DFT results

In$_{12}$La$_4$Rh (Im$\bar{3}$m, #229) by r²SCAN -> formation energy -0.63 eV per atom
CsNiO$_2$ (C2/c, #15) by r2SCAN+U -> formation energy -1.22 eV per atom
ordered Sr$_{1.5}$Ca$_{0.5}$Au$_3$Sn$_2$ (R$\bar{3}$m, #166) by r²SCAN -> formation energy -0.69 eV per atom
Br$_6$Fr$_3$U (P2$_1$/c, #14) by r2SCAN+U -> formation energy -1.94 eV per atom
Al$_2$TaZr$_2$ (P4/mbm, #127) by r²SCAN -> formation energy -0.33 eV per atom
KNiU2S4 (Cmcm) by r²SCAN -> formation energy -1.60 eV per atom
CeTaO$_4$ (cerium orthotantalate) (I4$_1$/a, #88) by r2SCAN+U -> formation energy -3.59 eV per atom
PdSnTi (P6$_3$/mmc, #194) by r²SCAN -> formation energy -0.54 eV per atom
Bi$_2$Co$_2$Zr$_5$ (Cmce, #64) by r²SCAN -> formation energy -0.33 eV per atom
La2MgAl2 (Cmmm) by r²SCAN -> formation energy -0.33 eV per atom
Cs$_2$MnF$_4$ (cesium tetrafluoromanganate(II)) (I4/mmm, #139) by r2SCAN+U -> formation energy -3.00 eV per atom
CoLaP$_2$Rh (I$\bar{4}$m2, #119) by r²SCAN -> formation energy -1.08 eV per atom